At the HSE06 level, Cu2HgSiSe4 (No. 31) shows a theoretical least direct gap of 1.05 eV and a theoretical band gap with spin-orbit coupling of 0.99 eV.